potassium pentaselenide (C2/m), at p = 2 GPa / GGA-PBEsol (remark: doubtful: the gap is so narrow that the bands may be inverted) / average electron effective mass: 0.17 m0
LiMgFeO3 (Imm2) / GGA-PBEsol (remark: doubtful: it relaxed to a cell whose proportions differ from the given one's by over 8%) / average electron effective mass: 2.69 m0
C6H14N8NiO2 (P21/c), at 8 GPa / SCAN / average electron effective mass: 3.62 m0
C12H8AuN5O3 (C2) / r2SCAN+rVV10 / average electron effective mass: 5.31 m0
SrIn2O4 (Ama2) / GGA-PBEsol / average electron effective mass: 0.30 m0
C6H10S2 (P2_1/c), -0.75% (001) biaxial strain / rVV10 (remark: doubtful) / average electron effective mass: 0.77 m0
Zn2MoO4 (C2/c), +2.4% [010] uniaxial strain, lateral dimensions fixed / GGA-PBEsol (remark: doubtful) / average electron effective mass: 0.49 m0
AlBN2 (R3m), in the unit cell of GaBN2 / GGA-PBEsol / average electron effective mass: 0.43 m0
indium sesquioxide (Cmc2_1), +1.5% (001) biaxial strain / HSEsol / average electron effective mass: 0.29 m0 [experiment: unstrained In2O3 (cubic, Ia-3): electron mass = 0.3 m_e]
Sr4Sn3O10 (I4/mmm), +2.4% biaxial strain in (100), no Poisson relaxation / GGA-PBEsol / average electron effective mass: 0.27 m0
lead carbonate (Pmmn), at p = 4 GPa / TASK / average electron effective mass: 1.36 m0
Cd3SbCl3 (Pm) / GGA-PBEsol / average electron effective mass: 0.18 m0
Li4Tl2Al2Se3S5 (P1) / r²SCAN / average electron effective mass: 0.40 m0
silicon dioxide (P6_322), -2.4% [11-20] uniaxial strain, lateral dimensions fixed / HSE / average electron effective mass: 0.57 m0 [experiment: SiO2 (amorphous): electron mass = 0.5 m_e (film, tunnelling effective mass, thermally grown thin oxide, Fowler-Nordheim tunnelling)]
Ga2Al8P4Sb5As (C2) / r²SCAN / average electron effective mass: 0.24 m0
cesium orthovanadate (Imm2), in the unit cell of Cs3TaO4 / GGA-PBEsol / average electron effective mass: 0.62 m0
GaVO4 (P1) / GGA-PBEsol (remark: doubtful) / average electron effective mass: 5.67 m0
Ga2Al2B3N7 (Imm2) / r2SCAN+rVV10 / average electron effective mass: 0.60 m0
delafossite copper gallium oxide / GGA-PBEsol / average electron effective mass: 0.47 m0
K3NaAu2As2 (Pm) / GGA-PBEsol / average electron effective mass: 0.25 m0
SrMg2As2O8 (R-3) / r²SCAN / average electron effective mass: 0.43 m0
RbGaBr6 (P1) / GGA-PBEsol (remark: doubtful) / average electron effective mass: 1.94 m0
Cu2BiAlSe4 (I-42m) / N12 / average electron effective mass: 0.67 m0
C22H8NiO6S12 (P2_1/c), at p = 1.5 GPa / HSE06+D3(BJ) (remark: doubtful: the result may have an error that comes from the set-up or the analysis) / average electron effective mass: 1.98 m0